Calculated properties

SiHF2* → SiHF* + F* on Rh(211) / rev-vdW-DF2 (remark: not checked against measurements) / reaction energy (each species adsorbed separately): -0.07 eV
a-SiO2 slab with 4.1 surface OH per nm², reaction [C2F3O2]* + Mo(CO)6 → [C2F3O2]Mo(CO)5* + CO at a full inhibitor layer of CF3COOH (bound by CF3COOH + OH* → C2O2F3* + H2O; 3.4 per nm²), less one molecule per cell,, 1.45 nm² cell / ωB97M-V//r2SCAN+rVV10 (remark: not checked against measurements; one patch of a glass that a learned potential made; the slab has a lower form) / reaction energy (from the separated reactants to the adsorbed products): 0.47 eV
reaction Ru(Cp)* + O* → Ru* + cyclo[CH(O)CHCHCHCH]* on Ru(10-11) / rev-vdW-DF2 (remark: this method puts whole depositions too far uphill) / reaction energy (each species adsorbed separately): 1.05 eV
a-Al2O3 slab with 7.2 surface OH per nm², reaction O-H* + Si(nBu)(OH)3 → O-Si(nBu)(OH)2* + H2O (Si(nBu)(OH)3 = butyltrihydroxysilane), 1.11 nm² cell / ωB97M-V//r2SCAN+rVV10 (remark: not checked against measurements; one patch of a glass that a learned potential made; the slab has a lower form) / reaction energy (from the separated reactants to the adsorbed products): -1.50 eV / reaction energy (from the separated reactants to the separated products): -0.82 eV / desorption energy of the gaseous product: 0.68 eV